Computed values

indium gallium zinc oxide (InGaZnO4) (space group P2/m), N_O-H_i, Ga and Zn ordered in rows, charge 0, on the O site with 2 Ga at 1.90 Å and 2 Zn at 1.99 to 2.34 Å, atom: O with 1 Ga at 1.99 Å and 3 In at 2.19 to 2.28 Å, 2.2 Å from the defect; HSE06 ΔSCF on r2SCAN geometries (remark: such values missed their lab check); core-level O 1s binding-energy shift (relative to the same site in the perfect crystal): -0.21 eV; core-level O 1s binding-energy shift (relative to the mean over O's sites in the perfect crystal): -0.30 eV